DFT results

When the band of the O-H stretch of weakly hydrogen-bonded OH bonded to Si (the higher in wavenumber of 2 such; 2 modes per cell) at the reacting site before the step O-H* + GaMe3 → O-GaMe2* + CH4 on low-cristobalite SiO2(101) (single-silanol coverage: 4.9 nm⁻²) (1.6 nm² cell) is calculated with GGA-PBEsol (remark: not checked against measurements; rough, from few k-points), the IR intensity per cell summed over both in-plane directions is 790 km/mol. When the band of the bend of SiH bonded to Ge and two Si (2 modes per cell) beside the reacting site before the step Si2H6(g) → Si2H5* + H* (at two bonded surface atoms (bare Ge and bare Ge)) on otherwise H-passivated (110) surface of Si (1.3 nm² cell) is calculated with r²SCAN+rVV10 (remark: not checked against measurements), the IR band intensity per simulation cell (electric field along the surface normal) is 1.3 km/mol.